r2SCAN gives the neutral H_i defect in scandium oxide (Sc4O5) [No. 87] (36-atom cell) a maximum host-atom displacement of 0.230 angstrom.
r2SCAN gives a neutral O interstitial in Hf4GePN2 [P-6m2] (32-atom cell) a maximum host-atom displacement of 0.317 angstrom.